| Formula | Symmetry | System | Theory | 5 nm particle formation energy from slabs optimized with a machine learning potential rather than DFT [eV/atom] |
|---|---|---|---|---|
| KLaTi3Bi3Sb2 | C2/m, monoclinic | - | r²SCAN+rVV10, with faces that a learned potential relaxed and DFT didn't | -0.539 |
| Er2Au | Pnma, orthorhombic | - | r²SCAN, with faces that a learned potential relaxed and DFT didn't | -0.490 |
| La3NTe | P6_3/mmc, hexagonal | - | r²SCAN+rVV10, with faces that a learned potential relaxed and DFT didn't | -1.161 |
| Li3WCu3P4 | P-43m, cubic | - | r²SCAN+rVV10, with faces that a learned potential relaxed and DFT didn't | -0.370 |
| CsRu2Au2Ga4 | I4/mmm, tetragonal | - | r²SCAN+rVV10, with faces that a learned potential relaxed and DFT didn't | -0.052 |
| Fe2GaB2 | Cmmm, orthorhombic | - | r²SCAN, with faces that a learned potential relaxed and DFT didn't | 0.010 |
| Co2Pt3O8 | R-3m | - | r²SCAN+U, with faces that a learned potential relaxed and DFT didn't | -0.707 |
| Ce6RuTe2 | P-62m, hexagonal | - | r²SCAN+rVV10, with faces that a learned potential relaxed and DFT didn't | -0.579 |
| sanbornite (BaSi2O5) | - | - | r²SCAN+rVV10, with faces that a learned potential relaxed and DFT didn't | -3.093 |
| ordered Ba0.5Sr0.5HfPd2 | P4/mmm, tetragonal | face: (0 0 1) | PBEsol, with faces that a learned potential relaxed and DFT didn't | -0.393 |
| LiGe3P3 | P4/m, tetragonal | - | r²SCAN+rVV10, with faces that a learned potential relaxed and DFT didn't | -0.048 |
| Gd2Ge2O7 | P4_12_12, tetragonal | - | BEEF-vdW, with faces that a learned potential relaxed and DFT didn't | -2.407 |
| Fe4Co2GaSb2 | Cmcm | - | r²SCAN, with faces that a learned potential relaxed and DFT didn't | 0.219 |
| CsY3Zr5N9 | P3m1, trigonal | face: (0 1 6) | r²SCAN+rVV10, with faces that a learned potential relaxed and DFT didn't | -1.752 |
| CsHf2GeTe2 | P6_3/mmc, hexagonal | face: (0 0 1) | r²SCAN+rVV10, with faces that a learned potential relaxed and DFT didn't | -0.836 |
| ordered KMo3Se1.5S1.5 | P-6, hexagonal | - | r²SCAN+rVV10, with faces that a learned potential relaxed and DFT didn't | -0.794 |
| Ba2Pt | P-3m1, trigonal | face: (0 0 1) | r²SCAN, with faces that a learned potential relaxed and DFT didn't | -0.560 |
| Cs4Co2W2N7 | P-1, triclinic | - | r²SCAN, with faces that a learned potential relaxed and DFT didn't | -0.320 |
| TlV3O8 | P2_1/m, monoclinic | - | r²SCAN, with faces that a learned potential relaxed and DFT didn't | -2.288 |
| CsBaAu2Sb2 | P-3m1 | - | r²SCAN+rVV10, with faces that a learned potential relaxed and DFT didn't | -0.608 |
| Cu3O4 | P4/mnc, tetragonal | - | r²SCAN+U, with faces that a learned potential relaxed and DFT didn't | -0.496 |
| KBa2AlO4 | Pnma, orthorhombic | - | r²SCAN, with faces that a learned potential relaxed and DFT didn't | -2.701 |
| Ta2O5 | C2/m, monoclinic | - | r²SCAN, with faces that a learned potential relaxed and DFT didn't | -2.925 |
| La5Ni3Ga2Si3IF | R3m | - | r²SCAN+rVV10, with faces that a learned potential relaxed and DFT didn't | -1.021 |
| V2WRu | Fm-3m, cubic | face: (1 0 0) | PBEsol, with faces that a learned potential relaxed and DFT didn't | 0.183 |
| MnReO5 | P-1, triclinic | - | r²SCAN, with faces that a learned potential relaxed and DFT didn't | -1.760 |
| NaMg3InTe5 | P2_13, cubic | - | PBEsol, with faces that a learned potential relaxed and DFT didn't | -0.586 |
| Hf2Tl3BBi2 | P-3m1, trigonal | - | r²SCAN+rVV10, with faces that a learned potential relaxed and DFT didn't | -0.131 |
| Fe3InTe3 | P2_1/m, monoclinic | - | r²SCAN, with faces that a learned potential relaxed and DFT didn't | -0.007 |
| Ca4Sb5 | I4/mmm, tetragonal | face: (0 0 1) | PBEsol, with faces that a learned potential relaxed and DFT didn't | -0.544 |
| Cs2Ir3Sb3 | P6_3/mcm, hexagonal | face: (0 0 1) | r²SCAN+rVV10, with faces that a learned potential relaxed and DFT didn't | 0.071 |
| Lu2Co2I | P6_3/mmc, hexagonal | face: (0 0 1) | r²SCAN, with faces that a learned potential relaxed and DFT didn't | -0.378 |